Crystal & Space group & System & Method & Result \\
\hline
Si$_3$N$_4$ & - & recoiling Si atom, β-Si$_3$N$_4$ lattice, 182 atoms, T = 0 K, one run, 35.7 eV primary knock-on atom with 4 bonds to N, launched along [0.23 0.03 -0.26 1] at 60° to the vector to a bonded neighbour, aimed to miss the N atom 3.4 Å ahead by 1.2 Å & r2SCAN molecular dynamics & distance between the recoiling atom and its original site 3.59 fs into the recoil 0.55 Å; distance between the recoiling atom and its original site 5.05 fs into the recoil 0.77 Å; distance between the recoiling atom and its original site 7.32 fs into the recoil 1.09 Å; distance between the recoiling atom and its original site 11.34 fs into the recoil 1.62 Å; distance between the recoiling atom and its original site 16.62 fs into the recoil 2.24 Å; distance between the recoiling atom and its original site 25.37 fs into the recoil 2.94 Å \\
SiC & F-43m & recoiling C atom, single 39.1 eV recoil along [0.32 -0.48 1] in a 184-atom cell at 0 K, 4-fold Si coordination, launched 26° from the vector to a bonded neighbour, initial line of flight passing 0.8 Å from the Si atom 1.7 Å ahead & r2SCAN molecular dynamics & distance between the recoiling atom and its original site 24.53 fs into the recoil 3.21 Å; distance between the recoiling atom and its original site 36.09 fs into the recoil 4.01 Å; distance between the recoiling atom and its original site 53.63 fs into the recoil 4.57 Å; distance between the recoiling atom and its original site 81.19 fs into the recoil 4.69 Å; distance between the recoiling atom and its original site 121.27 fs into the recoil 4.49 Å; distance between the recoiling atom and its original site 182.28 fs into the recoil 4.66 Å \\
Ge & Fd-3m & recoiling Ge atom, single 20.6 eV recoil along [-1 0.19 0] in a 144-atom cell at 0 K, 4-fold Ge coordination, launched 47° from the vector to a bonded neighbour, initial line of flight passing 1.5 Å from the Ge atom 4.5 Å ahead & r2SCAN molecular dynamics & distance between the recoiling atom and its original site 663.52 fs into the recoil 5.70 Å \\
Si & Fd-3m & recoiling Si atom, single 17.2 eV recoil along [1 0.31 -0.38] in a 144-atom cell at 0 K, 4-fold Si coordination, launched 56° from the vector to a bonded neighbour, initial line of flight passing 0.2 Å from the Si atom 4.5 Å ahead & r2SCAN molecular dynamics & distance between the recoiling atom and its original site 4.17 fs into the recoil 0.45 Å; distance between the recoiling atom and its original site 5.24 fs into the recoil 0.56 Å; distance between the recoiling atom and its original site 7.44 fs into the recoil 0.78 Å; distance between the recoiling atom and its original site 10.91 fs into the recoil 1.12 Å; distance between the recoiling atom and its original site 17.07 fs into the recoil 1.67 Å; distance between the recoiling atom and its original site 25.06 fs into the recoil 2.34 Å \\